bilayer of ZrSSe (S-Zr-Se from the bottom) on ZrSSe (Se-Zr-S from the bottom) in AcB BaC stacking, sites labeled bottom to top, uppercase for anions and lowercase for cations / r2SCAN+rVV10 (remark: not checked against measurements) / energy relative to AcB CbA stacking: 53.20 meV per unit cell / interlayer spacing between the facing atomic planes: 3.564 Å